DFT results

## wurtzite SiGe (P63mc)
PBE0 results
computed smallest direct gap: 1.809 eV

## B2 AlNi (No. 221), in the AlCu lattice
WC results
density of states within about 0.2 eV of the Fermi level: 0.459 states/eV per atom
mean Fermi velocity: 6.924 10⁵ m/s
largest spin moment on one atom: 0.000 μB

## Fe2HfSi2 (iron hafnium silicide) (No. 57), (100) biaxial strain, ε = -3%
GGA-PBE results
density of states within about 0.4 eV of the Fermi level: 0.622 states/eV per atom
spin polarisation near the Fermi level: -4.57 %
largest spin moment on one atom: 1.098 μB
mean in-plane stress, positive in tension: -13.94 GPa

## Li2Sn2O5 (lithium tin oxide) (No. 37)
GGA-PBEsol results
mean electron mass: 0.41 electron masses

## SnGe3Cl8 (P-6m2)
rev-vdW-DF2 results
volume: 29 Å³ per atom

## ordered Ge0.5Si2.5N4 (No. 6)
r²SCAN results
computed band gap: 4.7 eV

## SrAl2ZrO6 (strontium aluminum zirconium oxide) (No. 123), in the BaAl2ZrO6 lattice
rSCAN results
computed smallest direct gap: 2.564 eV

## ordered Hg0.25Zn0.75S (No. 156), (0001)-plane biaxial strain: +1.5%, cell clamped out of plane
DFT-LDA results
mean electron mass: 0.10 electron masses